First-principles data

## NiCu2Zn3 (space group P4/mmm), partner: MgO(001)
a learned potential, on a structure that it relaxed and DFT didn't results
work of adhesion to MgO(001) by a learned potential, on a structure that it relaxed and DFT didn't: 1.16 J/m²